Computed values

When a-Zn-Ga-Ge-O (cation ratio Zn:Ga:Ge = 65:20:15) is calculated with r2SCAN (remark: a learned potential made the glass), the static dielectric constant is 11.4.
When a-B-Si-O (cation ratio B:Si = 67:33) is calculated with r²SCAN+rVV10 (remark: a learned potential made the glass), the density is 1.899 g/cm³, the Young's modulus is 27.1 GPa, the mean coordination of the cations is 3.32, the mean bond length is 1.467 Å and the formation energy is -2.67 eV/atom.
We ran r²SCAN with HSE06's shift on amorphous Al46Si24Hf19Zr11 oxide (remark: a learned potential made the glass) and found that its calculated Tauc gap is 5.78 eV and its refractive index at 633 nm is 1.762.
When amorphous germanium-silicon-selenium (17 at.% Ge, 50 at.% Si and 33 at.% Se) is calculated with r2SCAN (remark: a learned potential made the glass), the static dielectric constant is 12.2.
We ran r²SCAN with HSE06's shift on amorphous gallium-antimony-tellurium (14 at.% Ga, 21 at.% Sb and 65 at.% Te) (remark: a learned potential made the glass) and found that its refractive index at 1550 nm is 4.292.
When amorphous As15Ge9Te56S20 is calculated with r²SCAN with HSE06's shift (remark: a learned potential made the glass), the refractive index at 1550 nm is 3.868.
We ran r²SCAN+rVV10 on amorphous silicon-carbon-nitrogen-oxygen (30 at.% Si, 38 at.% C, 22 at.% N and 10 at.% O, 2.655 g/cm3) (remark: a learned potential made the glass) and found that its Young's modulus is 207 GPa, its mean coordination is 3.24, its mean bond length is 1.683 Å, its formation energy is -0.556 eV/atom and its pressure is -1.8 GPa.
We ran r²SCAN with HSE06's shift on amorphous germanium-tellurium-selenium-sulfur (15 at.% Ge, 29 at.% Te, 16 at.% Se and 40 at.% S) (remark: a learned potential made the glass) and found that its refractive index at 1550 nm is 2.860.
We ran r²SCAN+rVV10 on amorphous gallium-antimony-selenium (15 at.% Ga, 25 at.% Sb and 60 at.% Se) (remark: a learned potential made the glass) and found that its density is 5.066 g/cm³, its Young's modulus is 23.9 GPa, its mean coordination is 2.83, its mean bond length is 2.563 Å and its formation energy is -0.347 eV/atom.
We ran r2SCAN on amorphous antimony-tellurium-sulfur (49 at.% Sb, 32 at.% Te and 19 at.% S) (remark: a learned potential made the glass) and found that its static dielectric constant is 49.8.
We ran r²SCAN with HSE06's shift on amorphous germanium-arsenic-selenium-sulfur (16 at.% Ge, 37 at.% As, 30 at.% Se and 17 at.% S) (remark: a learned potential made the glass; this method failed a lab check: Tauc gap, between like materials) and found that its calculated Tauc gap is 1.54 eV.
We ran r2SCAN on amorphous Hf37La31Al25Ba7 oxide (remark: a learned potential made the glass) and found that its static dielectric constant is 19.4.